Mg4Ni2U2O11 [P4/mmm] | r2SCAN+U | E_f: -2.83 eV/atom
RbMnF3 [P6_3/mmc, #194] | r2SCAN+U | E_f: -2.92 eV/atom
NaMnC4Sb [Cmcm, #63] | r2SCAN+rVV10 | E_f: -0.15 eV/atom
ZrGe [Pnma, #62] | DFT-PBE | E_f: -0.81 eV/atom